crystal  functional  remark  result
the reaction CH3CHNHCH3* → CH3CNHCH3* + H* on Ru(0001)  RPBE//rev-vdW-DF2  -  barrier height from the adsorbed reactant to the transition state 0.37 eV
BH₂Br(a) → BHBr(a) + H(a) on the Mo(321) facet  optB88-vdW//rev-vdW-DF2  the same calculation in rev-vdW-DF2 missed its lab check  barrier height from the adsorbed reactant to the transition state 0.63 eV; transition-state energy relative to the gas-phase reactant -2.17 eV